Task: estimate the PBEsol on r2SCAN geometries result for Mg-for-Ti substitution in amorphous Ti42Si8N50 (avg. over sites) (remark: not checked against measurements; a learned potential made the glass; some hops don't start from their lowest state; sites were chosen for an easy hop of the host's atom).
Answer: ΔE‡ for the hop into a neighboring Ti vacancy 0.52 eV

Task: estimate the r2SCAN-D4//ωB97X-D3(BJ) result for gaseous VF (name: vanadium monofluoride) (remark: not checked against measurements).
Answer: vertical IP 7.67 eV, adiabatic ionization energy (AIE) 7.61 eV, VEA 0.67 eV, adiabatic electron affinity 0.68 eV and VDE of the anion 0.72 eV

Task: estimate the r2SCAN+rVV10 result for a full inhibitor layer of benzenethiol (bound by PhSH → C6H5S* + ½ H2) on bare Cu(111) (1.48 nm² cell, 5.4 molecules per nm²) (remark: this method missed its lab check on layers' densities and losses; the full layer is bonded otherwise than a lone molecule).
Answer: average energy change of the reaction per molecule -1.50 eV and energy change on re-adsorption of the most loosely bound inhibitor molecule -1.38 eV

Q: What does LDA on r2SCAN+rVV10 geometries give for an unsupported 8-cation-layer (110) slab cleaved from ferroelectric o-ZrO2 (Pca21) (bulk P along [001], H2O surface density of 3 per 37 Å² on each of the two faces) (remark: not checked against measurements; sensitive to the arrangement of H)?
A: The magnitude of the vacuum-level step across the film is 0.01 eV.